Computed values

formula, symmetry, case, method, remark, quadrupole coupling eQVzz/h of ⁷⁵As [MHz], field-gradient asymmetry η, net spin on the atom (in its Voronoi cell) [electrons], net s spin on the atom (in its PAW sphere) [electrons], net p spin on the atom (in its PAW sphere) [electrons], net d spin on the atom (in its PAW sphere) [electrons]
zinc-blende GaAs, F-43m, "Sn on Ga's site next to a vacancy of As, charge +1, spin 1/2, about Cs symmetry, nucleus: As with 3 Ga at 2.44 to 2.46 Å and 1 Sn at 2.73 Å, 5.99 Å from the atom with the most spin", HSE06, this charge is never the stable one, 23.1, 0.72, 0.081, 0.011, 0.036, 0.001